DFT results

compound  space group  system  theory  result  measured
Ba1 Li1  Pm-3m, #221  -  DFT-PBEsol  calculated bandgap energy 0.0 eV  -
C1 Cd1 Se3  R-3c, #167  -  DFT-PBEsol  lowest zone-center optical phonon frequency (negative if imaginary) -54.19 cm⁻¹  -
N1 W1 Zr1  P3m1, #156  using the ZrWC cell parameters  DFT-PBEsol  average nearest-neighbor distance 2.169 angstrom; mean distance d_avg of the 6 nearest atoms from the N site 2.190 angstrom  -
fluorite cadmium fluoride  -  -  PBEsol+D3(BJ)  hole conductivity effective mass (directional harmonic mean) 2.789 m_e  -
Li2 Mg1 O2  P-3m1, #164  -  MACE-MPA-0+D3(BJ) (machine-learned potential)  lowest zone-center optical phonon frequency (negative if imaginary) 288.8 cm⁻¹  -
In1 N4 Zr3  Pm-3m, #221  -  DFT-PBEsol  average volume per atom 12 Å3/atom  -
fluorite-type AuIn2  -  at 4 gigapascals  DFT-PBEsol  unit-cell edge length a 6.422 angstrom; density 10.70 g/cc; average nearest-neighbor distance 2.781 angstrom; d_min(In–first shell) 2.781 angstrom; maximum distance from In to its first-shell neighbors 2.781 angstrom; volume change -4.591 %  AuIn2 (Fm-3m) at ambient pressure: density = 10.3 g/cm³; AuIn2 (fluorite type, Fm-3m) at ambient pressure: a = 6.515 Å
Al1 Ba1 Ge1 H1  P3m1, #156  ε_[0001] = +0.8%, uniaxial  PBEsol on HSE06 bands with spin–orbit coupling  isotropic average of the electron mobility at T = 300 K 124.5 cm2/V·s; electron mobility μe in the loading direction at T = 300 K 44.23 cm2/V·s; mean electron mobility transverse to the applied stress at 300 K 164.6 cm2/V·s; isotropically averaged hole mobility (T = 300 K) 162.0 cm2/V·s; hole mobility along the stress direction at 300 K 80.80 cm2/V·s; average hole mobility perpendicular to the stress at 300 K 202.6 cm2/V·s  -